DFT results

compound	space group	theory	remark	mixing enthalpy with respect to P4/mmm VMoF6 and P4/mmm NbMoF6 [meV per atom]
NbVMo2F12	I4/mmm	r²SCAN	not the ground state; doubtful: the cell and its end members may not have kept one structure	-53.01